Simulation summary

HSE06+D3 run on AlIn3Br12 (space group C2), +1.6% biaxial strain in the (100) plane finished: calculated minimum direct band gap = 3.898 eV, ΔE vs. the undeformed cell = 3.199 meV/atom, average in-plane stress (σ_xx + σ_yy)/2 (tensile > 0) = 0.841 GPa
r2SCAN meta-GGA run on Ag6AsPS6 (space group R3), at 0.5 GPa finished: unit-cell parameter a = 10.58 angstrom, unit-cell edge length c = 9.133 angstrom, crystal density = 5.319 g/cc, mean NN distance = 2.306 angstrom, shortest center-to-vertex distance in the As coordination polyhedron = 2.281 angstrom, longest center-to-vertex distance in the As coordination polyhedron = 2.281 angstrom
r2SCAN meta-GGA run on Fe1 Mg7 O8 (space group P4/mmm) finished: crystal density = 3.936 g/cc, mean NN distance = 2.090 angstrom, unit-cell parameter a = 4.196 angstrom, unit-cell edge length c = 8.481 angstrom, average nearest-neighbor distance at the 6-coordinate Fe site = 2.127 angstrom
DFT (PBEsol) run on Ga1 N2 Y1 (space group C2/m) finished: formation energy = -0.94 eV atom⁻¹
DFT-LDA run on CaMnAu2 (space group Fm-3m) finished: total magnetic moment per atom = 1.05 μ_B/atom
PBEsol+DMFT run on Mn1 Na1 O2 (space group P2/c), under uniaxial strain of +1.5% in the [001] direction finished: largest long-lived d-shell local moment in the paramagnetic state = 3.890 μB, maximum instantaneous local moment of a d shell = 3.970 μB
HSE06 hybrid DFT run on As2 O6 Ra1 (space group P-31m), under uniaxial strain of +2.4% in the [1-100] direction finished: calculated minimum direct band gap = 5.296 eV, ΔE vs. the undeformed cell = 4.824 meV/atom, uniaxial stress (tension positive) = 4.741 GPa
DFT (PBEsol) run on ordered Hg0.2Zn0.8S0.4Te0.6 (space group Cm), biaxially strained by -0.75% in the (001) plane finished: effective mass of electrons = 0.08 m_e
r2SCAN+D3(BJ) run on ordered HgSe0.75S0.25 (space group P-1) finished: mean atomic volume = 26.8 Å³ per atom
HSE06 hybrid DFT run on Cs1 H1 Te1 (space group P2_1/m) finished: calculated band gap E_g = 3.39 eV
DFT (PBEsol) run on monoclinic Ga2Se3, under uniaxial strain of +0.5% in the [010] direction finished: ΔE vs. the undeformed cell = 0.039 meV/atom, uniaxial stress (tension positive) = 0.221 GPa
EV93 run on Mg2AgO6I (space group R3) finished: median optical transition energy E_med = 9.521 eV